Computed values

With DFT-r2SCAN, we obtain for Ca2AlCrO5 (Ima2) a shear modulus μ of 83 GPa and a Young modulus of 210 GPa.
With Meep, on r2SCAN, we obtain for CaAg3Ga2 (Cmmm) a WGP extinction ratio at 365 nm of 20.5 dB and a WGP transmission T (λ = 365 nm) of 65 %.
Calculations on SrIr4B4 (P4_2/n) with DFT-r2SCAN yield a bulk modulus B of 229 GPa.
Calculations on BaSi6N8 (Imm2) with DFT-r2SCAN yield a r2SCAN high-frequency relative permittivity of 4.43.
Calculations on MgAl2GeN4 (Pmn2_1) with DD-RSH-CAM with spin-orbit coupling yield a calculated E_gap of 5.6 eV.
Calculations on Ga4SnSb2Se (I-42m) with QSGW yield a calculated E_gap of 0.8 eV.
With Boltzmann equation in PET-MAD, on a structure that the potential relaxed and DFT didn't, we obtain for Li2O (lithium oxide) (Fm-3m) (temperature: 300) an isotropic average of the lattice thermal conductivity κl at 300 K from MLP-based BTE calculations of 26.72 W m⁻¹ K⁻¹, a phonon thermal conductivity in the direction of highest conductivity at 300 K from Boltzmann transport calculations with an ML potential of 26.72 W m⁻¹ K⁻¹, a smallest principal value of the MLIP-based BTE lattice thermal conductivity tensor at 300 K of 26.72 W m⁻¹ K⁻¹, a highest-to-lowest directional ratio of lattice thermal conductivity κl at 300 K obtained by solving the BTE with a machine learning potential (MLP) of 1.00, a Tr(κL)/3 of the isotope-pure crystal at 300 K from the phonon Boltzmann equation with an ML interatomic potential of 28.02 W m⁻¹ K⁻¹ and a phonon ⟨Γ/ω⟩ at 300 K (MLIP, BTE) of 1.63 %.
With r2SCAN+rVV10, we obtain for SrSn3Se4 (Pm-3m) a shear modulus μ of 29 GPa and a Young modulus of 73 GPa.
With isotropic Eliashberg theory in r2SCAN, we obtain for YZr2N3 (P-3m1) (spin-orbit: if heavy) a superconducting Tc within the isotropic approximation to Eliashberg theory of 6.1 K.
With DFT-r2SCAN, we obtain for YNi2Ga5(121) surface (Immm) (treated as non-magnetic) a workfunction of 4.3 eV.
With DFT-HSE06, we obtain for NaAlTi3O8 (Cm) an E_form of -3.0 eV atom⁻¹.
Calculations on Ta3Te2 (I4/mmm) with G₀W₀@r2SCAN yield a hot-electron lifetime at 2 eV (G0W0) of 7.2 fs, an electron IMFP at 2 eV (G0W0) of 2.72 nm, an electron IMFP at 5 eV (G0W0) of 0.8 nm, a hot-hole lifetime at 2 eV (G0W0) of 7.3 fs and a G0W0 hole inelastic mean free path at 2 eV of 2.4 nm.
With r2SCAN+U, we obtain for Ag2V2O7 (P-1) a calculated direct band gap of 0.53 eV and a calculated band gap with SOC of 0.47 eV.
Calculations on NiRhGe(210) surface (Pnma) (treated as non-magnetic) with r2SCAN+rVV10 yield a workfunction of 5.0 eV.
With DFT-r2SCAN, we obtain for Nb3AlC2 (P63/mmc) a r2SCAN resistivity of a square wire of width 8 nm at 300 K, including any spin-orbit correction of 83.8 uOhm cm, a Drude momentum relaxation time of electrons at 300 K in r2SCAN, with any spin-orbit coupling correction included of 14.9 fs, a ρph(77 K) from Ziman's formula (r2SCAN, with any SOC correction) of 5.21 uOhm cm, an ωp (r2SCAN + SOC correction, if any) of 2.37 eV, a phonon-limited TCR at 300 K (r2SCAN, including any SOC correction) of 0.457 % per K and a ρ_max/ρ_min over directions (r2SCAN, SOC-corrected where applicable) of 1.62.
Calculations on KHg12 (Im-3) with DFT-r2SCAN yield a magnetic moment of 0.0 μB/atom.
With r2SCAN+U, we obtain for Li4PbMnO6 (C2/c) a bulk modulus B of 95 GPa.
Calculations on thortveitite-type yttrium disilicate with DFT-HSE06 yield a calculated direct band gap of 6.59 eV.
Calculations on AgGaTeSe (Cc) with r2SCAN+rVV10 yield a calculated direct band gap of 0.78 eV.
Calculations on PdZn2 (Cmm2) with DFT-r2SCAN yield an E_form of -0.4 eV atom⁻¹.
Calculations on MgSn2O3 (Pnma) with DFT-r2SCAN yield a lattice thermal conductivity along the a axis at 300 K from the Boltzmann transport equation with r2SCAN of 2.75 W m⁻¹ K⁻¹, a phonon thermal conductivity along b at 300 K from r²SCAN Boltzmann transport calculations of 6.33 W m⁻¹ K⁻¹, a c-axis phonon thermal conductivity κph at T = 300 K (Boltzmann transport equation, r²SCAN meta-GGA) of 2.94 W m⁻¹ K⁻¹, a mean free path above which phonons carry half of the heat at 300 K (Boltzmann transport, r²SCAN) of 25.5 nm, a Tr(κL)/3 of the isotopically pure material at 300 K (BTE, r2SCAN functional) of 4.07 W m⁻¹ K⁻¹ and a relative weight of four-phonon processes in the scattering of heat-conducting phonons at 300 K (r2SCAN Boltzmann transport) of 10.0 %.
Calculations on melilite-type Ba2CuGe2O7 with Boltzmann equation in r2SCAN+U yield an average frequency-normalised phonon broadening at 300 K from r2SCAN+U Boltzmann transport calculations of 9.41 %.
Calculations on wurtsalt ZnZrN2 with DFT-r2SCAN yield a shear modulus μ of 89 GPa and a Young modulus of 231 GPa.
With DFT-r2SCAN, we obtain for Mo4BeC2 (Cmcm) a bulk modulus B of 268 GPa.